Task: estimate the r2SCAN result for Sc₄Ag₃In (R3̄m, #166).
Answer: B0 85 GPa